Computed values

Al3CuCo (P3m1) | PET-OMat-S (machine-learned potential) | Voigt–Reuss–Hill shear modulus: 76.54 GPa | Hill-averaged Young's modulus: 189.2 GPa | elastic stiffness constant C11: 214.6 GPa | elastic stiffness constant C12: 79.16 GPa | elastic stiffness constant C13: 57.48 GPa | elastic stiffness constant C33: 259.9 GPa